Calculated properties

PBE+D3 run on CdBrI (P3m1, #156), two-dimensional (2D) nanosheet, number of layers: 1 finished: cleavage energy Ecl = 0.2 J m⁻²
PBEsol+D3(BJ) run on beta-GaSe (P63/mmc, #194), two-dimensional (2D) nanosheet, number of layers: 1 finished: cleavage energy Ecl = 0.5 J m⁻²
PET-OMat-S+D3(BJ) (machine-learned potential) run on Bi2SSeTe (R3m, #160), two-dimensional (2D) nanosheet, 2-layer finished: cleavage energy Ecl = 0.4 J m⁻²
PBE+D3(BJ) run on PdAs2 (I4/mmm, #139), two-dimensional (2D) nanosheet, 2-layer (remark: doubtful) finished: cleavage energy Ecl = 1.1 J m⁻²
PBE+D3(BJ) run on ordered Sn0.5Ge0.5Se2 (P2/m, #10), two-dimensional (2D) nanosheet, number of layers: 1 finished: cleavage energy Ecl = 0.4 J m⁻²
DFT (LDA) run on SnF4 (I4/mmm, #139), two-dimensional (2D) nanosheet, 3-layer finished: cleavage energy Ecl = 0.5 J m⁻²
PBE+D3(BJ) run on ordered In0.5Ga0.5S0.5Se0.5 (R3m, #160), two-dimensional (2D) nanosheet, 3-layer finished: cleavage energy Ecl = 0.3 J m⁻²
SevenNet-l3i5+D3(BJ) (machine-learned potential) run on In3Ga3S2Se4 (Cm, #8), two-dimensional (2D) nanosheet, number of layers: 1 finished: cleavage energy Ecl = 0.3 J m⁻²